Computed values

- pristine W(100), one impact of a neutral 15 eV He atom, perpendicular impact on a slab at 0 K, lateral offsets of 1.18 Å from an uppermost W and 1.37 Å from W lying 1.5 Å below the top, depth positive below the highest host atom: r²SCAN molecular dynamics (remark: one trajectory, not a mean) projectile's kinetic energy 614.8 fs into the simulation 0.63 eV
- AuAl2 (Fm-3m), B trapped at a vacancy of Au: RPBE on rescaled r²SCAN geometries (remark: not checked against measurements; the lowest interstitial has a host atom off its site, which may take a high barrier to reach) log₁₀(N_vac/N_host) for a trapped B fraction of 0.5 at T = 100 °C -44.5, log₁₀(N_vac/N_host) for a trapped B fraction of 0.5 at T = 400 °C -24.5, log₁₀(N_vac/N_host) for a trapped B fraction of 0.5 at T = 800 °C -15.3